Computed values

Formula & Space group & Case & Method & Result \\
\hline
ordered In$_{0.5}$Al$_{0.5}$P$_{0.5}$Sb$_{0.5}$ & P2$_1$/m & - & OFR2 & average DOS within approximately ±0.2 eV of the Fermi level 0.303 states/eV per atom \\
YCu$_3$Ge & P4mm & - & r2SCAN+SOC & average DOS within approximately ±0.2 eV of the Fermi level 0.445 states/eV per atom \\
NiAs-type ScTe & P63/mmc & +3% uniaxial strain along [11-20], other dimensions held & r2SCAN+SOC & average DOS within approximately ±0.2 eV of the Fermi level 0.813 states/eV per atom; strain energy per atom 6.878 meV/atom; tension-positive uniaxial stress 2.603 GPa \\
BaTiAs$_2$ & P6$_3$/mmc & +2.4% biaxial strain in the (0001) plane & TM & average DOS within approximately ±0.2 eV of the Fermi level 0.295 states/eV per atom; ⟨σ$_∥$⟩ (tension positive) 2.002 GPa \\
NiPtAl$_2$ & P4/mmm & +0.8% uniaxial strain along [001] & r2SCAN+rVV10 & average DOS within approximately ±0.2 eV of the Fermi level 0.417 states/eV per atom; average Fermi velocity 6.529 10⁵ m/s; strain energy per atom 0.259 meV/atom; tension-positive uniaxial stress 0.749 GPa \\
Ni$_3$Sn$_4$ & C2/m & at 20 GPa & r2SCAN-L & average DOS within approximately ±0.2 eV of the Fermi level 0.342 states/eV per atom \\
SrNiSi & P4/nmm & +1% biaxial strain in the (001) plane, other dimensions held & GGA-PBEsol & average DOS within approximately ±0.2 eV of the Fermi level 0.630 states/eV per atom; strain energy per atom 1.676 meV/atom; ⟨σ$_∥$⟩ (tension positive) 1.038 GPa \\
LiCo2Ge & Fm-3m & - & GGA-PBEsol & average DOS within approximately ±0.2 eV of the Fermi level 0.629 states/eV per atom; average Fermi velocity 3.576 10⁵ m/s; orientationally averaged unscreened plasma frequency 5.145 eV; (ρλ)_avg over directions 9.585 10⁻¹⁶ Ω m² \\
TiMoPtAl & Pmmm & - & HSE & average DOS within approximately ±0.2 eV of the Fermi level 0.636 states/eV per atom; average Fermi velocity 3.906 10⁵ m/s \\
WAl$_2$ & Cmcm & at 3 GPa & GGA-PBEsol & average DOS within approximately ±0.2 eV of the Fermi level 0.267 states/eV per atom \\
Zr$_4$Nb$_3$ & I4/mmm & - & r2SCAN+SOC & average DOS within approximately ±0.2 eV of the Fermi level 1.825 states/eV per atom \\
YSn2N3 & I4/mmm & - & HSE & average DOS within approximately ±0.2 eV of the Fermi level 0.253 states/eV per atom \\
Mg5ZnSe & P4/mmm & - & r²SCAN & average DOS within approximately ±0.2 eV of the Fermi level 0.336 states/eV per atom \\
TaWNb$_2$P$_4$ & Fmm2 & - & GGA-PBEsol & average DOS within approximately ±0.2 eV of the Fermi level 0.315 states/eV per atom; G$_H$ 137.8 GPa; VRH Young's modulus 341.2 GPa; Poisson's ratio (Hill) 0.238; v$_L$ (polycrystal) 6.593 km s⁻¹; v$_t$ (polycrystal) 3.864 km s⁻¹ \\
VCu$_3$ & Pm-3m & on the lattice of VIr3 & r²SCAN & average DOS within approximately ±0.2 eV of the Fermi level 0.553 states/eV per atom; average Fermi velocity 3.694 10⁵ m/s; spin polarization near the Fermi level 3.11 %; largest local magnetic moment (spin contribution) 2.518 Bohr magnetons; orientationally averaged unscreened plasma frequency 4.618 eV; (ρλ)_avg over directions 11.66 10⁻¹⁶ Ω m² \\
MgYAgCu & F-43m & - & r²SCAN & average DOS within approximately ±0.2 eV of the Fermi level 0.717 states/eV per atom; average Fermi velocity 5.161 10⁵ m/s; orientationally averaged unscreened plasma frequency 5.445 eV; (ρλ)_avg over directions 10.38 10⁻¹⁶ Ω m² \\
B8 AlAs & - & +2.4% biaxial strain in the (0001) plane & r2SCAN-L & average DOS within approximately ±0.2 eV of the Fermi level 0.144 states/eV per atom; strain energy per atom 10.55 meV/atom; ⟨σ$_∥$⟩ (tension positive) 4.151 GPa \\
NiGe$_2$ & Fm-3m & - & r²SCAN & average DOS within approximately ±0.2 eV of the Fermi level 0.344 states/eV per atom; average Fermi velocity 8.259 10⁵ m/s; orientationally averaged unscreened plasma frequency 6.548 eV; (ρλ)_avg over directions 10.33 10⁻¹⁶ Ω m² \\
Ti6BAs2 & P-62m & on the lattice of Ti6BP2 & HSE & average DOS within approximately ±0.2 eV of the Fermi level 0.261 states/eV per atom \\
SrFe$_2$PAs & I4mm & - & TM & average DOS within approximately ±0.2 eV of the Fermi level 0.564 states/eV per atom \\
Au$_3$Ge & Pm-3m & - & HSE & average DOS within approximately ±0.2 eV of the Fermi level 0.267 states/eV per atom; G$_H$ 8.91 GPa; VRH Young's modulus 26.07 GPa; C$_{11}$ 130.6 GPa; C$_{12}$ 113.2 GPa; C$_{44}$ 9.04 GPa \\
ordered Mn$_2$Ga$_{0.5}$Al$_{0.5}$ & Cmmm & -3.6% biaxial strain in the (001) plane, other dimensions held & LDA & average DOS within approximately ±0.2 eV of the Fermi level 0.914 states/eV per atom \\
NiAg$_2$Si & I-4m2 & - & GGA-PBEsol & average DOS within approximately ±0.2 eV of the Fermi level 0.517 states/eV per atom; average Fermi velocity 6.106 10⁵ m/s \\
Pt$_3$Au$_2$Cu & P-3m1 & - & HSE & average DOS within approximately ±0.2 eV of the Fermi level 0.348 states/eV per atom \\